hydroxylated wurtzite ZnO(0001), with 5.6 bridging OH per nm², surface Zn atom (bonded to 4 O; 1.2 Å below the adsorbate-free surface's top heavy atom; one of 4 alike) beside reacted SiH2Cl2 (split into ClH2Si (on O) and Cl (on Zn)), coverage 0.92 per nm²
functional: r²SCAN on r²SCAN+rVV10 geometries
remark: the slab has an unscreened polarization field; other products may be lower
Bader charge of Zn (ground state): 1.30 e
Bader charge of Zn (with the core hole, counting its charge): 1.89 e
range of the initial-state Zn 2p3/2 shifts over the like atoms (highest less lowest): 0.24 eV